## hydroxyl-terminated α-Al₂O₃(0001) at a bridging OH coverage of 15.3 nm⁻², O atom (in AlHO; bonded to H and Al) of the adsorbed product of the step (O)2AlMe* + H2O → (O)2Al(OH)* + CH4 (earlier: AlMe3 monomer binds at O-H and loses Me as CH4, then the grafted group loses Me as CH4 to another O-H), areal coverage of 0.73 per square nanometer
PBEsol ΔSCF on r²SCAN+rVV10 geometries results
remark: its lab check passed, but had no case like this; the product may have lower forms
binding energy offset of the oxygen 1s photoemission peak from the substrate's own peak: 1.44 eV

## Al₂Sc (space group Fd3̄m), free-standing 1.69 nm thick (110) film, 13-atomic-layer slab with two Al-terminated surfaces
PBEsol on rescaled r²SCAN geometries results
remark: not checked against measurements
energy ΔE above the bulk crystal at T = 0 K with Al metal as the reservoir for atoms in excess of stoichiometry: 0.195 eV per atom
0 K surface excess energy per nominal area with a metallic Al reservoir for off-stoichiometric atoms: 1.48 J/m2

## interstitial O near the interface of orthorhombic Hf0.5Zr0.5O2(100) on amorphous SiO2, 0.4 Å into the orthorhombic Hf0.5Zr0.5O2 from interface 2, bonded to 1 Hf + 1 Si + 1 Zr at charge +2, bonded to 1 Hf + 1 Si + 1 Zr at charge -2
HSE06 hybrid DFT results
remark: one site in one model; the defect moves or rebonds away from this site; this method missed its lab check
isotropic O-17 hyperfine coupling constant of the atom with the largest spin density, charge state +1: -54.7 MHz

## aq. reaction producing Si(CH₃)₂(NH₂)(OOH) + SiH₃(NH₂) from Si(CH₃)₂(NH₂)(NHSiH₃) + H₂O₂, 1 mol dm⁻³ in pure water, undissociated forms, no explicit solvent
LC-ωPBE-D3(BJ)/SMD//B3LYP-D4 results
remark: checked against only a few measurements
ΔG_rxn at 25 °C: -23.8 kJ mol⁻¹

## slab model of the orthorhombic Pca21 HfO₂ (010) surface (free-standing, 6 cation layers), top and bottom surfaces each with 1 NH replacing oxygen per 26 Å² cell, polar direction c
PBEsol on r²SCAN+rVV10 geometries results
remark: not checked against measurements; the bare film is only metastable
ΔE_rxn of the bare slab with NH₃, evolving H₂O, per O exchanged for NH (negative if exothermic): 1.155 eV

## TaSi₂ (space group P6₂22), dissolved Bi, chemical-potential range limited by precipitation of the pure elements or by vacancies forming spontaneously, without other compounds as competing phases
optB86b-vdW on r²SCAN geometries results
remark: the same calculation in r2SCAN missed its lab check
Ta-rich equilibrium activation enthalpy of diffusion via V_Si, with its most stable site as the zero of energy: 1.77 eV
activation energy for Si-vacancy-mediated diffusion at equilibrium under Si-rich conditions, referenced to the most stable site: 2.45 eV

## C on an outer N site in free-standing monolayer WSi₂N₄
r²SCAN+rVV10 results
remark: depends on the cell's size; not checked against measurements
formation energy when neutral (from graphite and N2 gas): 3.36 eV

## NiCl₂* + H* -> NiCl* + HCl* step on the Al-terminated Ni₂Al₃(101̄1) slab
harmonic transition-state theory on optB88-vdW//rev-vdW-DF2 results
remark: the same calculation in rev-vdW-DF2 missed its lab check on barriers; the saddle is only one stage's, and another may be higher; DFT didn't follow the whole path
lg(k_f/s⁻¹) at 200 °C, site-normalised, unit coverages: -9.6
lg(k_f/s⁻¹) at 300 °C, site-normalised, unit coverages: -5.4
lg(k_f/s⁻¹) at 400 °C, site-normalised, unit coverages: -2.6
common logarithm of the rate constant of the back reaction in s⁻¹ per site, at 300 °C and unit coverages: 11.6

## aqueous conversion of [Co(C6H15NO3)(H2O)2]²⁺ (octahedral, quartet, ligand bound by 3 alcohol OH and 1 amine N, protonated at coordinated alcohol O ×3) to [Co(C6H15NO3)(H2O)5]²⁺ (octahedral, quartet, ligand bound by 1 alcohol O, protonated at alcohol O ×2 and amine N), balanced by liquid water; ligand, in any protonation state: triethanolamine
ωB97M-V/SMD//B3LYP-D4 with 12 explicit outer waters and a learned potential's vibrations results
remark: not checked against measurements; unsure by about 10 kJ/mol
standard Gibbs free energy change at 25 °C: 15.0 kJ mol⁻¹

## an antiparallel bilayer of Bi2SeTe2 in AbCaB CbAcB stacking, sites lettered from the bottom, anions in capitals
rev-vdW-DF2 results
remark: not checked against measurements; sensitive to the choice of valence shells
interlayer distance between facing atomic planes: 2.997 angstrom

## interstitial H near SiO₂ on polar Al₀.₂₅Ga₀.₇₅N faces, a-SiO₂, 3.6 Å from interface 1 on metal-polar Al₀.₂₅Ga₀.₇₅N(0001), 1 O neighbours for q = +1, 1 Si neighbours for q = -1
HISS results
remark: one site in one model; a metastable level in HSE06; the defect moves or rebonds away from this site; not converged with the cell's size; the same calculation in HSE06 missed its lab check
E_t − E_v (0/-1), Al₀.₂₅Ga₀.₇₅N: 1.98 eV

## indium zinc oxide (amorphous, 2 In per 1 Zn), H atom (of a hydroxyl; nearest O at 0.978 and 1.97 Å; its O has Zn at 2.13 Å (which has 5 O), In at 2.17 Å (6 O), In at 2.27 Å (6 O)) at interstitial H (charge +1; as a hydroxyl; nearest metals Zn at 2.4 Å, In at 2.5 Å, Zn at 2.5 Å, In at 2.9 Å and Zn at 3.1 Å)
HSE06 on r²SCAN geometries results
remark: such values missed their lab check, which had only other elements; a learned potential made the glass
²H C_Q: 0.261 MHz
η_Q: 0.04

## ZrSiO4 (space group I41/amd), F on O's site next to F on O's site, charge +1, spin 1/2, about C2 symmetry, nucleus: Zr with 6 O at 2.14 to 2.33 Å and 2 F at 2.32 Å, with the most spin
PBEsol on HSE06 geometries results
remark: not checked against measurements; this charge is never the stable one
C_Q(⁹¹Zr): -25.0 MHz

## 4H-SiC, carbon-site chlorine paired with silicon-site scandium (ClC–ScSi), 4H polytype, charge +2, on the C site with 4 Si at 1.89 Å and the Si site with 4 C at 1.88 to 1.89 Å, atom: Sc with 4 C at 2.06 to 2.33 Å, 1 Cl at 2.49 Å and 3 Si at 2.66 to 2.67 Å, part of the defect
r2SCAN meta-GGA results
ground-state q_Bader(Sc): 1.66 e

## O vacancy close to the Ge(001)/GeO₂ interface, 5.1 Å into the amorphous GeO2 from interface 2, total charge +1, reaction: among the atoms of Ge-H-Ge, a step that breaks Ge-H and forms O-H
r²SCAN + harmonic transition-state theory results
remark: one path at one site in one model; a more direct path may be much lower; more than one step, with one saddle converged; only H's modes are counted; no tunnelling; not checked against measurements
factor by which the forward reaction is faster with hydrogen than with deuterium at 125 °C: 2.0
factor by which the forward reaction is faster with hydrogen than with deuterium at 400 °C: 1.6
KIE (k_H/k_D) of the reverse reaction at 125 °C: 3.9
KIE (k_H/k_D) of the reverse reaction at 400 °C: 2.4

## indium zinc oxide (amorphous, 1 In per 5 Zn), O atom (neighbours Zn at 1.95 Å (which has 4 O), Zn at 2.01 Å (4 O), Zn at 2.01 Å (4 O), In at 2.19 Å (5 O)), non-defective cell, melt-quench realization 2, spectrum broadened by 1 eV, photon energies calibrated using the experimental ZnO peak
r²SCAN with half a core hole results
remark: not checked against measurements; a learned potential made the glass
O K-edge XAS peak cross-section (1st of 4 peaks): 0.94 Mb
O K-edge XANES peak height (absolute cross section, 2nd of 4 peaks): 1.14 Mb
oxygen K-edge X-ray absorption cross section at peak 3 of 4: 0.64 Mb
photoabsorption cross-section σ at O K-edge peak 4 of 4: 0.51 Mb

## bilayer of H-WSTe (S-W-Te from the bottom) in AbA BcB stacking, atomic planes listed from the bottom, A/B/C for anions and a/b/c for cations
HSE06-D3(BJ) on r²SCAN+rVV10 geometries results
remark: not checked against measurements
potential step (top vacuum minus bottom vacuum): 2824.6 mV

## wurtzite ZnO(101̄0) face after fluorination to 11.9 F atoms per nm², Si atom (in Cl2HSi; bonded to H and 2 Cl, and to O of the surface) of reacted SiHCl3 (split into Cl2HSi (on O) and Cl (on Zn)), areal coverage of 0.75 per square nanometer
PBEsol ΔSCF on r²SCAN+rVV10 geometries results
remark: its lab check passed, but had no case like this; the surface is metastable, as it has a lower form; other products may be lower
Si 2p3/2 binding energy (referenced to the vacuum level of the adsorbate-free surface, calibrated to one measured line): 109.17 eV

## wurtzite GaN with Be on 8.33% of the cation sites and Zr on 8.33% of the cation sites, stress-free, one quasi-random Ga40Be4Zr4N48 cell, lowest unconstrained path found for polarization reversal in 48 formula units
r²SCAN+rVV10 results
remark: not checked against measurements
barrier height for polarization switching: 103.1 meV per formula unit

## the aqueous cleavage of the Si-Si bond of Si(SiH3)(OH)2-SiH3 (a cluster model of silicon) by OH⁻, no further explicit waters, etchant at 1 mol/L, associative path
PBE0-D3(BJ)/SMD//B3LYP-D4 results
remark: this method missed its lab check; the change with temperature is unreliable; with so few waters the barrier may be far off
log10 of the pseudo-first-order Eyring rate constant per bond in s⁻¹ at 80 °C and 1 mol/L etchant: 4.0

## Si(111), with one OH on each top Si atom, band of the symmetric Si-C stretch of CH3 bonded to Si (mixed with the symmetric Si-O stretch of O bonded to two Si; one mode per cell) at the reacting site after the step O-H* + SiMe3(NMe2) → O-SiMe3* + HNMe2, 1.2 nm² cell
rev-vdW-DF2 results
remark: an idealized termination; the product may have lower forms
mean length of the bonds involved in the stretch: 1.874 angstrom

## amorphous In-Ga-Zn oxide (In:Ga:Zn = 2:1:3), O atom (bonded to 2 Ga and 2 Zn; 3.99 Å from the defect) at an O vacancy holding one H (charge -1; as H on metal; the missing O was bonded to 2 In, 1 Ga and 1 Zn; nearest metals In at 1.8 Å, In at 2.2 Å, Ga at 2.4 Å, Zn at 2.8 Å and Zn at 3.4 Å)
r2SCAN meta-GGA results
remark: not checked against measurements; a learned potential made the glass; it may ionize in a larger cell; metals trap two of the electrons, and in HSE06 such forms are almost never as stable as charge +1; includes a lasting rearrangement of the glass; without the cell's charged background, about 0.2 eV higher per unit of positive charge; with the core hole its sign may differ
O 1s binding energy shift in the initial-state approximation, relative to the O mean in the pristine film: 0.38 eV
initial-state oxygen 1s core-electron binding energy minus that of the same atom without the defect: -0.19 eV

## Au (space group Fm3̄m), interstitial S at the 1/2⟨110⟩ 60° dislocation, b = 1/2⟨110⟩, ξ ∥ ⟨110⟩, (111) glide plane, defect repeated periodically every 8.7 Å along the line
DFT (PBEsol) results
remark: the same calculation in r2SCAN missed its lab check in other metals
defect–dislocation binding energy, positive for attraction: 1.64 eV

## BP (F-43m) with Be on 1.56% of the B sites (6.7×10²⁰ cm⁻³), periodic array of neutral dopants, at the undoped r2SCAN lattice, no spin-orbit coupling
r2SCAN meta-GGA results
remark: the same calculation in HSE06 missed its lab check
optical effective mass m*_opt (undoped host, rigid bands, same hole concentration): 0.394 m₀
unscreened Drude plasma frequency of the pure host with equivalent rigid-band hole doping: 1.53 eV